Calculations on trigonal Hf6ZrNbN8 (No. 156) with r2SCAN+rVV10 yield a DOS near E_F (about ±0.4 eV) of 0.246 states/eV per atom.

With r²SCAN, we obtain for a neutral aluminum antisite on the germanium site (AlGe) in trigonal Y3CuAl3Ge2 (No. 157) (27-atom simulation cell) a DOS near E_F (about ±0.4 eV) of 0.393 states/eV per atom.